Q: What does SevenNet-0 (machine-learned potential) give for CSi₂O₆ (space group C222, No. 21) (remark: without LO-TO splitting)?
A: The top optical phonon is 1222 cm-1.